First-principles data

r2SCAN predicts that Zr6MoZn5 in Cmmm, no. 65 has an Ep,mid/Ep,max of the three principal plasma energies of 0.99, a solar absorptance of a flat surface of 45 %, a luminous transmittance in daylight (200 nm film) of 0.00 %, a plasmonic quality factor −ε1/ε2 at 555 nm of 0.00, a reflectance (555 nm) of 56 % and a polarised reflectance contrast ΔR at 555 nm of 3 points.

r2SCAN predicts that Zr4SiC3 in P63/mmc, no. 194 has an Ep,mid/Ep,max of the three principal plasma energies of 1, a solar absorptance of a flat surface of 48 %, a luminous transmittance in daylight (10 nm film) of 27 %, a plasmonic quality factor −ε1/ε2 at 633 nm of 0.00, a reflectance (633 nm) of 52 % and a polarised reflectance contrast ΔR at 633 nm of 6 points.

r2SCAN predicts that LaIr in P63/mmc, no. 194 has an Ep,mid/Ep,max of the three principal plasma energies of 0.89, a solar absorptance of a flat surface of 51 %, a luminous transmittance in daylight (10 nm film) of 25 %, a plasmonic quality factor −ε1/ε2 at 633 nm of 0.00, a reflectance (633 nm) of 42 % and a polarised reflectance contrast ΔR at 633 nm of 0 points.

r2SCAN+rVV10 gives Hf4ZnN2 in Cmcm, no. 63 an Ep,mid/Ep,max of the three principal plasma energies of 0.65, a solar absorptance of a flat surface of 48 %, a luminous transmittance in daylight (10 nm film) of 28 %, a plasmonic quality factor −ε1/ε2 at 633 nm of 0.00, a reflectance (633 nm) of 48 % and a polarised reflectance contrast ΔR at 633 nm of 4 points.

r2SCAN+rVV10 gives CaNiIn2 in Cmcm, no. 63 an Ep,mid/Ep,max of the three principal plasma energies of 0.86, a solar absorptance of a flat surface of 42 %, a luminous transmittance in daylight (10 nm film) of 26 %, a plasmonic quality factor −ε1/ε2 at 633 nm of 0.00, a reflectance (633 nm) of 47 % and a polarised reflectance contrast ΔR at 633 nm of 17 points.

r2SCAN predicts that Sr3Zn8 in Immm, no. 71 has an Ep,mid/Ep,max of the three principal plasma energies of 0.99, a solar absorptance of a flat surface of 26 %, a luminous transmittance in daylight (200 nm film) of 0.00 %, a plasmonic quality factor −ε1/ε2 at 555 nm of 1.44, a reflectance (555 nm) of 71 % and a polarised reflectance contrast ΔR at 555 nm of 29 points.

r2SCAN predicts that Fe2Co2Al7 in C2/m, no. 12 has an Ep,mid/Ep,max of the three principal plasma energies of 0.96, a solar absorptance of a flat surface of 49 %, a luminous transmittance in daylight (10 nm film) of 24 %, a plasmonic quality factor −ε1/ε2 at 300 nm of 0.00, a reflectance (300 nm) of 48 % and a polarised reflectance contrast ΔR at 300 nm of 2 points.

r2SCAN predicts that Ti4WC5 in I4/m, no. 87 has an Ep,mid/Ep,max of the three principal plasma energies of 0.84, a solar absorptance of a flat surface of 49 %, a luminous transmittance in daylight (200 nm film) of 0.00 %, a plasmonic quality factor −ε1/ε2 at 555 nm of 0.00, a reflectance (555 nm) of 40 % and a polarised reflectance contrast ΔR at 555 nm of 0 points.

r2SCAN predicts that Pd3Zn in I4/mmm, no. 139 has an Ep,mid/Ep,max of the three principal plasma energies of 1, a solar absorptance of a flat surface of 37 %, a luminous transmittance in daylight (10 nm film) of 21 %, a plasmonic quality factor −ε1/ε2 at 532 nm of 0.392, a reflectance (532 nm) of 61 % and a polarised reflectance contrast ΔR at 532 nm of 4 points.

r2SCAN gives VAl in Cmmm, no. 65 an Ep,mid/Ep,max of the three principal plasma energies of 0.92, a solar absorptance of a flat surface of 46 %, a luminous transmittance in daylight (10 nm film) of 18 %, a plasmonic quality factor −ε1/ε2 at 633 nm of 0.00, a reflectance (633 nm) of 54 % and a polarised reflectance contrast ΔR at 633 nm of 6 points.

r2SCAN gives Hf6O in R-3, no. 148 an Ep,mid/Ep,max of the three principal plasma energies of 0.82, a solar absorptance of a flat surface of 45 %, a luminous transmittance in daylight (10 nm film) of 21 %, a plasmonic quality factor −ε1/ε2 at 633 nm of 0.00, a reflectance (633 nm) of 53 % and a polarised reflectance contrast ΔR at 633 nm of 3 points.

r2SCAN gives D023 HfAl3 an Ep,mid/Ep,max of the three principal plasma energies of 1, a solar absorptance of a flat surface of 41 %, a luminous transmittance in daylight (10 nm film) of 16 %, a plasmonic quality factor −ε1/ε2 at 633 nm of 0.00, a reflectance (633 nm) of 61 % and a polarised reflectance contrast ΔR at 633 nm of 7 points.